First-principles data

SrCuSeF (space group No. 129) / the RPA on formation and cohesion (on r2SCAN's orbitals) / RPA formation energy -2.28 eV atom⁻¹ / cohesive energy in the random-phase approximation 4.25 eV atom⁻¹
BiAl(BO₃)₂ (space group No. 5) / the RPA on formation and cohesion (on r2SCAN's orbitals) / RPA formation energy -2.48 eV atom⁻¹ / cohesive energy in the random-phase approximation 5.65 eV atom⁻¹
Heusler Co₂MnSb (space group No. 225) / the RPA on formation and cohesion (on r2SCAN's orbitals) (remark: from ferromagnetic hcp Co and α-Mn) / RPA formation energy -0.125 eV atom⁻¹
Mg₃MoN₄ (space group No. 31) / the RPA on formation and cohesion (on r2SCAN's orbitals) / RPA formation energy -0.86 eV atom⁻¹ / cohesive energy in the random-phase approximation 4.55 eV atom⁻¹
ordered K₀.₅Li₀.₅F (space group No. 129) / the RPA on formation and cohesion (on r2SCAN's orbitals) / RPA formation energy -3.036 eV atom⁻¹
calcium carbide-III (space group No. 12) / the RPA on formation and cohesion (on r2SCAN's orbitals) / RPA formation energy -0.23 eV atom⁻¹ / cohesive energy in the random-phase approximation 5.49 eV atom⁻¹ [measured: CaC2 (α): formation enthalpy -59.413 kJ/mol, or -0.20526 eV/atom (298 K)]
C15b MgCu₄Sn / the RPA on formation and cohesion (on r2SCAN's orbitals) (remark: from white Sn) / RPA formation energy -0.174 eV atom⁻¹
ScIn₇ (space group No. 225) / the RPA on formation and cohesion (on r2SCAN's orbitals) (remark: from fcc In) / RPA formation energy -0.13 eV atom⁻¹